c-boron phosphide (110) surface, film thickness 16.1 Å / HSE06@PBE / EA 4.72 eV